Formula & System & Functional & Si-Ge distance at the transition state (a bond that the reaction forms) [Å] & N-Ge distance at the transition state (a bond that the reaction forms) [Å] & Si-N distance at the transition state (a bond that the reaction breaks) [Å] & Lower bound on the transition state's imaginary frequency [cm-1] \\
\hline
bare Ge(100), with buckled dimers (p(2×2)) & reaction SiH3(NiPr2) → SiH3* + NiPr2* (dissociative adsorption), 1.28 nm² cell & r2SCAN+rVV10 & 2.39 & 1.97 & 2.56 & 158 \\